Simulation summary

formula; symmetry; case; method; remark; result
adsorbed 6-atom Ru cluster on hydroxylated monoclinic-phase HfO2(-111) carrying 2.3 terminal and 2.3 bridging OH per nm²; -; lowest-energy structure found, unreacted with the surface; rev-vdW-DF2; "the same calculation in r2SCAN+rVV10 missed its lab check; the intact adatom is only metastable; rests on an intact structure that is metastable against reacting with the surface"; "energy released per atom when isolated adatoms aggregate into the cluster (positive if exothermic) 1.89 eV; adatom detachment energy (one atom, final state an isolated adatom) 3.06 eV"
Be-Zr co-doped h-BN-like AlN (16.7% Be, 16.7% Zr of cation sites), constrained to be planar; -; fully relaxed Al32Be8Zr8N48 supercell, one special quasi-random structure; r2SCAN+rVV10; -; "cell volume divided by the number of cation sites 20.63 Å³; c/a axial ratio 1.314"
Ru(cyclo[CCHCHCHCH])* dissociation on Al/Ru-terminated RuAl(110) (yielding Ru* + cyclo[CCHCHCHCH]*); -; -; harmonic transition-state theory on rev-vdW-DF2; "this method missed its lab check on barriers; no saddle, and the path may rise further"; log10 of the reverse rate constant in s⁻¹ at 300 °C, per site at unit coverages 7.5
reaction Rh(acac)(cod)* → Rh(cyclo[CCH2CH2CHCHCH2CH2CH])(acac)* + H* on Rh(211) precovered with 7.9 O per nm²; -; 1.78 nm² cell, acac: acetylacetonate, cod: 1,5-cyclooctadiene; RPBE//rev-vdW-DF2; "the surface itself rearranges; the reactant is unbound in this method, so this means little"; transition-state energy relative to the adsorbed reactant 1.44 eV
C-type yttrium(III) oxide; -; Hf_Y center, 6-coordinate Y site, mean Y–O bond length 2.28 Å, spin-only moments 0 μB (charge +1) and 1 μB (charge 0), charge +1 in a higher-lying local minimum; HSE06; such energies were too low in their lab check; vertical photoionisation energy for electron release from charge state 0 1.82 eV
α-cristobalite SiO2(101) with 4.9 single silanols per nm²; -; "Ti atom (in C9H17N2O3Ti; bonded to 2 N and C, and to O of the surface) of the adsorbed product of the step O-Ti(C5H5)(NMe2)2* + O3 → O-Ti(NMe2)2(C5H5O3)* (earlier: TiCp(NMe2)3 binds at O-H and loses NMe2 as HNMe2), coverage 0.61 per nm²"; r2SCAN ΔSCF on r2SCAN+rVV10 geometries; "not checked against measurements; the product may have lower forms; less sure for a transition metal in a compound"; "core-level Ti 2p3/2 binding-energy shift (relative to Ti bonded to 3 N and 5 C in gaseous TiCp(NMe2)3) 1.24 eV; initial-state part of the Ti 2p3/2 shift (relative to Ti bonded to 3 N and 5 C in gaseous TiCp(NMe2)3) 1.50 eV; final-state (screening) part of the Ti 2p3/2 shift (relative to Ti bonded to 3 N and 5 C in gaseous TiCp(NMe2)3) -0.26 eV"
inward transport of O at the Si-terminated C49-TiSi2(021) surface; -; axes a < c < b, 1.2 O atoms/nm², from its most stable site up to 2.37 Å deep to that 2.37 to 4.73 Å deep; r2SCAN+rVV10 on rescaled rev-vdW-DF2 geometries; "not checked against measurements; the real surface would probably be partly covered by its own adatoms; metastable, as a structure with a displaced host atom lies lower"; overall ΔE‡ (no ZPE correction) 1.17 eV
a-In-Si-O (In:Si = 14:1) containing an H_i defect; -; 152-atom model no. 4, EF = E_CBM, chemical potential from ½H2; HISS; "a learned potential made the glass; the activation energy is too high, to judge by measurements on In-Ga-Zn oxides"; sum of the lowest formation energy and the long-range migration barrier, charge +1 0.09 eV
amorphous In-Zn oxide (In:Zn = 2:1); -; "Zn atom (neighbours O at 1.87, 1.95 and 2.16 Å; H at 1.60 Å; nearest metal Zn at 2.61 Å; 1.6 Å from the defect) at an O vacancy holding two H (charge 0; as two H on metals; the missing O was bonded to 1 In and 2 Zn; nearest metals Zn at 2.0 Å, In at 2.1 Å, Zn at 2.3 Å, In at 3.4 Å and In at 3.4 Å)"; HSE06 ΔSCF on r2SCAN geometries; "not checked against measurements; a learned potential made the glass"; XPS chemical shift ΔEb of the Zn 2p level relative to its mean in the defect-free film 0.31 eV
bixbyite In2O3; Ia-3; Mg on In's site next to Zr on In's site, charge +1, spin 1/2, on the In site with 6 O at a mean 2.18 Å and the In site with 6 O at a mean 2.19 Å, about C1 symmetry, nucleus: In with 6 O at 2.13 to 2.19 Å, 2.19 Å from the atom with the most spin; r2SCAN on HSE06 geometries; -; "CQ(¹¹⁵In) -83.9 MHz; Voronoi atomic spin population ρ -0.009 electrons"
trinickel silicide; Pm-3m; vacancy-assisted Hf migration, initial Hf substitution on the Ni sublattice with an Ni vacancy, most stable pair places Hf on a Si site, chemical-potential bounds set by the pure elements or zero vacancy formation energy, no other compounds considered; PBEsol on r2SCAN geometries; "the same calculation in r2SCAN missed its lab check; an upper bound; diffusion in real samples may be far faster"; "diffusion activation energy at the equilibrium vacancy concentration under Ni-rich conditions 2.42 eV; diffusion activation energy at the equilibrium vacancy concentration under Si-rich conditions 1.71 eV"
ferroelectric orthorhombic ZrO2 (space group Pca21) with 3.12% of the anion sites occupied by S; -; Zr32O62S2 cell at zero stress, most favorable ferroelectric switching path found without constraints in 32 formula units; PBEsol; not checked against measurements; switching barrier Eb 28.3 meV per formula unit
gallium monoarsenide; -; Zn_Ga-Va_Ga pair, spin-polarized, total moment 0 μB at charge state -2 and 1 μB at charge state -3; DD-r2SCAN; "the same atoms are lower as another defect; the spin is unsure; the pair isn't bound at some charges"; "transition level ε(3−/2−) measured from the VBM 0.56 eV; transition level ε(3−/2−) measured down from the CBM 0.78 eV"
monoclinic zirconium oxide; -; Ca_Zr-Si_Zr pair, charge -2, atom: Ca with 7 O at 2.20 to 2.43 Å, part of the defect; r2SCAN; -; QTAIM atomic charge of Ca in the ground state 1.58 e
wurtzite AlN; P63mc; O on N's site next to Sc on Al's site, charge 0, spin 1/2, about C1 symmetry, nucleus: O with 3 Al at 1.84 to 1.96 Å and 1 Sc at 2.14 Å, part of the defect, 2.14 Å from the atom with the most spin; DD-PBE0 on HSE06 geometries; -; "a_iso(¹⁷O) -63.2 MHz; ¹⁷O anisotropic HFCC A_aniso (A∥ = A_iso + 2A_aniso) -7.27 MHz; ¹⁷O CQ 2.12 MHz; Voronoi atomic spin population ρ 0.070 electrons"
hafnium zirconate; Pc; Ta_Hf center, polar orthorhombic phase, Hf and Zr in alternate (001) planes, charge 0, spin 1/2, about C1 symmetry, nucleus: Ta with 7 O at 2.03 to 2.27 Å, part of the defect and with the most spin; DD-PBE0 on HSE06 geometries; -; Voronoi atomic spin population ρ 0.681 electrons
the reaction Hf(NH2)CpCl3* → Hf(NH2)CpCl2* + Cl* on Hf/N-terminated HfN(100); -; -; optB88-vdW//rev-vdW-DF2; this method puts whole depositions too far uphill; energy of reaction with all species adsorbed separately -0.60 eV
interstitial Cl in a stack of amorphous HfO2 between Ru(0001) electrodes; -; 1.8 Å from the electrode's outer plane at interface 1, 10.5×10¹³ per cm²; HSE06; "one site in one model; run without spin"; "electrons donated by the defect to the electrode (Bader) -0.40; Bader charge on Cl -0.46 e"
amorphous phase of In-Ga-Zn-O with 2:1:1 cation stoichiometry; -; "In atom (bonded to 6 O; 3.16 Å from the defect) at interstitial H (charge -1; as H on metal; nearest metals In at 1.8 Å, Ga at 1.9 Å, Ga at 2.7 Å, Ga at 3.2 Å and In at 3.2 Å)"; HSE06 on r2SCAN geometries; "such values missed their lab check, which had only other elements; a learned potential made the glass; the structure isn't a minimum in HSE06; usually not the lowest form at this charge; includes a lasting rearrangement of the glass"; ¹¹⁵In nuclear quadrupole coupling constant (C_Q) 82 MHz
antimonselite (antimony(III) selenide); -; vanadium incorporated on the Sb sublattice, at the 4c position, 5 × Se at ⟨d⟩ = 2.84 Å; r2SCAN+rVV10; -; "V–Se nearest-neighbour bond length for charge +2 2.23 Å; off-center displacement of V (charge state +2) 0.71 Å; V–Se nearest-neighbour bond length for charge +1 2.26 Å; off-center displacement of V (charge state +1) 0.73 Å; V–Se nearest-neighbour bond length for charge 0 2.39 Å; off-center displacement of V (charge state 0) 0.49 Å"
Ni(cyclo[CCHCHCHCH])Cp adsorbed on Ni/Si-terminated NiSi(010) (axes b < a < c); -; -; rev-vdW-DF2; an adsorbate's ring lies on the surface, and has nearly left its metal; "net atoms-in-molecules (AIM) charge of the adsorbate -2.12 e; ΔΦ_ads at an area of 1.73 nm² per adsorbate -0.67 eV; highest-frequency harmonic mode of the adsorbate 3128 cm-1"
the reaction SiH3Cl* → SiH2Cl* + H* on Co/Si-terminated CoSi(100) precovered with 8.5 Cl per nm²; -; 1.17 nm² cell; RPBE//rev-vdW-DF2; the surface itself rearranges; TS energy vs. gas-phase reactant 2.07 eV
interstitial H in amorphous In-Sn oxide (In:Sn = 5:1); -; 155-atom sample no. 6; r2SCAN; "a learned potential made the glass; not checked against measurements; the RPA puts such levels lower in energy; the trap may ionise in a larger cell"; (+1/-1) charge transition level below the conduction band minimum, between the most stable site of each charge state -1.38 eV
Co single atom on free-standing 1L 1T-PtSe2 with one V_Pt; -; -; RPBE on r2SCAN+rVV10 geometries; "the same calculation in r2SCAN+rVV10 missed its lab check; the top is a crossing of two electronic states"; energy change from an adatom on the pristine sheet to the transition state for crossing the sheet 0.02 eV
the reaction Si(CH3)3* → Si(CH3)2* + CH3* on Al/Cu-terminated η2-CuAl(001) (axes b < c < a); -; -; rev-vdW-DF2; this method missed its lab check; transition-state energy relative to the adsorbed reactant 0.86 eV
clean amorphous Al2O3 surface after O-to-S exchange at 5.4 sites per nm²; -; reaction O(surface) + H2S(g) → S(surface) + H2O(g), lateral cell area of 1.11 nm²; HSE06//r2SCAN+rVV10; "not checked against measurements; a rebuilt layer, which a real surface needn't reach; one patch of a glass that a learned potential made"; "mean differential reaction energy over the range from zero to this coverage 0.52 eV; mean ΔE_rxn from 2.7 nm⁻² up to this coverage 0.80 eV"
hydrolytic cleavage of the indium–oxygen bond of the In2O3 model compound In(OH)2(H2O)-OIn(OH)2(H2O) facilitated by aqueous NH3; -; hydrolytic pathway, 1 M etchant, 3 added explicit waters; r2SCAN-D4/SMD//B3LYP-D4; "this method missed its lab check; includes the metal's uptake of water; the metal may hold too few waters; forms with a further bridge, which can be much lower, were left out"; "free energy of the pre-reaction complex with respect to the isolated reactants at 25 °C -71.9 kJ mol⁻¹; product-complex free energy at 25 °C, referenced to the free reactants -39.4 kJ mol⁻¹"
oxidation of the Si-Si linkage in Si(SiH3)2F-SiH3 (a molecular model of silicon) in aqueous media with H2SO5 as the oxidant; -; microsolvated by 3 additional waters, 1 M etchant with its components preassociated, oxidation via a stepwise route; ωB97M-V/C-PCM//B3LYP-D4; "this method missed its lab check; the change with temperature is unreliable"; "log10(k_Eyring/s⁻¹) per bond at 80 °C with 1 mol/L pre-associated etchant -7.2; log10(k_Eyring/s⁻¹) per bond at 130 °C with 1 mol/L pre-associated etchant -5.9"
4H-SiC(000-1) with one F on each top C atom; -; etch step F(g) → F (on its neighbour Si), with the surface's C-Si parted (the first reaction of F• near the C-Si back bond of (*Si)3CF), lateral cell area of 0.98 nm²; HSE06-D3(BJ)//r2SCAN+rVV10 with a CCSD(T) cluster correction; "not checked against measurements; on the hexagonally stacked one of this polytype's two terraces"; adsorption energy of the reactant in the initial state, negative when bound -0.01 eV
amorphous ternary oxide containing indium and zinc in a mole ratio of 1 to 3; -; "O atom (bonded to 1 In and 3 Zn; 3.25 Å from the defect) (the higher in coupling of 2 such) at an O vacancy holding one H (charge +1; as H on metal; the missing O was bonded to 1 In and 3 Zn; nearest metals Zn at 2.0 Å, Zn at 2.1 Å, In at 2.4 Å, Zn at 2.8 Å and Zn at 3.4 Å)"; r2SCAN; "such values missed their lab check; a learned potential made the glass"; "C_Q (e²qQ/h) of ¹⁷O 3.28 MHz; electric field gradient asymmetry parameter 0.24"
beta-trisilicon tetranitride; -; Pd_Si center, net charge +1, electron spin 1/2, roughly Cs local symmetry; HSE06; -; "sum of N atomic spin populations 0.64 electrons; sum of Pd atomic spin populations 0.34 electrons; sum of Si atomic spin populations 0.03 electrons"
amorphous ternary oxide containing indium and gallium in a mole ratio of 1 to 2; -; "Ga atom (bonded to 5 O; 3.92 Å from the defect) at interstitial H (charge -1; as a hydroxyl; nearest metals Ga at 2.5 Å, Ga at 2.6 Å, In at 2.7 Å, In at 3.2 Å and Ga at 3.2 Å)"; r2SCAN; "not checked against measurements; a learned potential made the glass; metals trap two of the electrons, and in HSE06 such forms are almost never as stable as charge +1; without the cell's charged background, about 0.2 eV higher per unit of positive charge; with the core hole its sign may differ"; "Ga 1s binding energy shift in the initial-state approximation, relative to the Ga mean in the pristine film -0.04 eV; ΔEB(Ga 1s, initial state) with respect to the same site in the defect-free cell 0.02 eV"